{"compound": "ScAl", "space_group": "Pm3̄m", "method": "DFT (r2SCAN)", "remark": "not checked against measurements", "area-normalized bulk ballistic conductance G_bal/A along [101̄] at 300 K [×10¹⁵ S/m²]": 0.387}
{"compound": "PtAl₂", "space_group": "Fm3̄m", "method": "PBEsol on rescaled r2SCAN geometries", "remark": "not checked against measurements", "area-normalized bulk ballistic conductance G_bal/A along [011] at 300 K [×10¹⁵ S/m²]": 0.890}
{"compound": "W2N", "space_group": "I41/amd", "method": "PBEsol on rescaled r2SCAN geometries", "remark": "not checked against measurements", "area-normalized bulk ballistic conductance G_bal/A along [110] at 300 K [×10¹⁵ S/m²]": 0.907}
{"compound": "Os₂Al₃", "space_group": "I4/mmm", "method": "PBEsol + non-self-consistent spin-orbit coupling on rescaled r2SCAN geometries", "remark": "not checked against measurements", "area-normalized bulk ballistic conductance G_bal/A along [11̄0] at 300 K [×10¹⁵ S/m²]": 0.554}
{"compound": "Ni", "space_group": "Fm3̄m", "method": "RPBE on rescaled PBEsol geometries", "remark": "not checked against measurements", "area-normalized bulk ballistic conductance G_bal/A along [110] at 300 K [×10¹⁵ S/m²]": 1.74}
{"compound": "Re", "space_group": "P6₃/mmc", "method": "DFT (r2SCAN)", "remark": "not checked against measurements", "area-normalized bulk ballistic conductance G_bal/A along [0001] at 300 K [×10¹⁵ S/m²]": 1.51}